crystal, symmetry, case, theory, energy of formation [eV/atom]
K₃S₄Sb, I-43m, NSP calculation, HSEsol, -0.98
MoO₈Rb₂, P2₁/c, -, r²SCAN+rVV10, -1.23